Computed values

formula; theory; remark; ΔE of reaction with adsorbates at infinite separation [eV]
the reaction CH3CC* → CH2CC* + H* on Ru(0001); optB88-vdW//rev-vdW-DF2; not checked against measurements; 0.20